Computed values

rhodium vanadate (I41md), gap: HSE06, wavelength: 450, period: 123, width: 37, height: 185 by Meep, on r2SCAN+U with the gap of HSE06 → wire-grid extinction ratio at 450 nm 31.8 dB, wire-grid transmittance at 450 nm 65 %